First-principles data

ωB97M-V//ωB97X-D3(BJ) run on gas-phase dissociation allyl⁻ → C2H3⁻ + CH2, parent molecule: allyl radical (remark: not checked against measurements) finished: dissociation energy at 0 K = 5.13 eV
ωB97M-V//ωB97X-D3(BJ) run on gas-phase dissociation Co(MeCp)(CO)⁻ → Co(CO) + MeCp⁻ (remark: not checked against measurements; spin-contaminated) finished: dissociation energy at 0 K = 2.94 eV
ωB97M-V//ωB97X-D3(BJ) run on gas-phase reaction TeH(NCO)⁻ → Te(NCO) + H⁻ (remark: not checked against measurements) finished: dissociation energy at 0 K = 3.40 eV
ωB97M-V//ωB97X-D3(BJ) run on the gas-phase dissociation Mo(SiMe3)F5⁺ (rearranged) → MoF5⁺ + SiMe3 (remark: not checked against measurements) finished: dissociation energy at 0 K = 5.58 eV